First-principles data

HfIP [Pmmn, orthorhombic] / r2SCAN+D4 / volume 29.5 Å³/atom
VO2F [Cc] / r2SCAN+rVV10 / volume 11.7 Å³/atom